Formula  Symmetry  System  lab value  Theory  Remark  Result
Al3Cu  R-3m  +1.5% biaxial strain in the (11-20) plane  -  DFT (PBE)  -  unit cell dimension c 26.54 angstrom; theoretical density 3.895 g/cm3; average nearest-neighbor distance 2.666 angstrom; minimum first-shell coordination distance d_min of Cu 2.623 angstrom; longest Cu bond length in the first coordination shell 2.856 angstrom
Ni9PtFe2  P4/mmm  +4.5% biaxial strain in the (100) plane  -  DFT (PBEsol)  -  unit cell dimension c 11.01 angstrom; theoretical density 10.24 g/cm3; average nearest-neighbor distance 2.444 angstrom; minimum first-shell coordination distance d_min of Ni 2.408 angstrom; longest Ni bond length in the first coordination shell 2.693 angstrom; strain along the (100) plane normal -5.640 %
TaSiC2  P3m1  +0.5% biaxial strain in the (10-10) plane  -  DFT (PBE)  -  unit cell dimension c 22.26 angstrom; theoretical density 7.735 g/cm3; average nearest-neighbor distance 1.976 angstrom; minimum first-shell coordination distance d_min of C 1.935 angstrom; longest C bond length in the first coordination shell 2.192 angstrom; strain along the (10-10) plane normal -0.296 %
BiSb3Se6  R3m  -4.5% biaxial strain in the (0001) plane  -  PBE+D3(BJ)  -  unit cell dimension c 58.96 angstrom; theoretical density 6.821 g/cm3; average nearest-neighbor distance 2.813 angstrom; minimum first-shell coordination distance d_min of Sb 2.765 angstrom; longest Sb bond length in the first coordination shell 2.949 angstrom; strain along the (0001) plane normal 4.761 %
AlBN2  P-6m2  -  -  PBE+D3(BJ)  doubtful  unit cell dimension c 6.212 angstrom
NiCo4Si10  R-3m  +2.4% biaxial strain in the (10-10) plane  -  DFT-LDA  -  unit cell dimension c 46.87 angstrom; theoretical density 5.050 g/cm3; average nearest-neighbor distance 2.284 angstrom; minimum first-shell coordination distance d_min of Si 2.267 angstrom; longest Si bond length in the first coordination shell 2.712 angstrom; strain along the (10-10) plane normal -2.041 %
H2O  P42nm  +3.6% uniaxial strain along [001]  unstrained H2O (ice, P63/mmc): density 917.5 kg/m³ (270 K)  r²SCAN+D3(BJ)  -  unit cell dimension c 3.271 angstrom; theoretical density 1.674 g/cm3; average nearest-neighbor distance 0.984 angstrom; minimum first-shell coordination distance d_min of H 0.984 angstrom; longest H bond length in the first coordination shell 0.984 angstrom; mean ε_trans -1.299 %
β-Si3N4  P63/m  -3% uniaxial strain along [1-100]  unstrained Si3N4 (β, P63/m): density 3.19 g/cm³ (x-ray diffraction); unstrained Si3N4 (β, hexagonal, P63/m): a = 7.604, c = 2.908 Å  DFT (PBE)  -  unit cell dimension c 2.938 angstrom; theoretical density 3.174 g/cm3; average nearest-neighbor distance 1.733 angstrom; minimum first-shell coordination distance d_min of N 1.726 angstrom; longest N bond length in the first coordination shell 1.750 angstrom; mean ε_trans 0.832 %
TiSn2Ba3O9  P4/mmm  -0.8% biaxial strain in the (100) plane  -  r2SCAN meta-GGA  -  unit cell dimension c 12.15 angstrom; theoretical density 6.873 g/cm3; average nearest-neighbor distance 2.182 angstrom; minimum first-shell coordination distance d_min of Sn 2.031 angstrom; longest Sn bond length in the first coordination shell 2.077 angstrom; strain along the (100) plane normal 0.537 %
MgGePBi  R3m  -0.8% uniaxial strain along [1-100]  -  DFT (PBE)  doubtful: the k-mesh, or the interpolation on it, may be too coarse  unit cell dimension c 27.94 angstrom; mean ε_trans 0.097 %
Al3LuO6  R3  -1.6% uniaxial strain along [1-100]  -  DFT (PBE)  -  unit cell dimension c 13.43 angstrom; theoretical density 5.988 g/cm3; average nearest-neighbor distance 1.906 angstrom; minimum first-shell coordination distance d_min of Al 1.853 angstrom; longest Al bond length in the first coordination shell 2.034 angstrom; mean ε_trans 0.495 %
GaInCu2Se4  I-4  -0.75% biaxial strain in the (110) plane  -  DFT (PBE)  -  unit cell dimension c 11.48 angstrom; theoretical density 5.453 g/cm3; average nearest-neighbor distance 2.462 angstrom; minimum first-shell coordination distance d_min of Se 2.428 angstrom; longest Se bond length in the first coordination shell 2.637 angstrom; strain along the (110) plane normal 0.591 %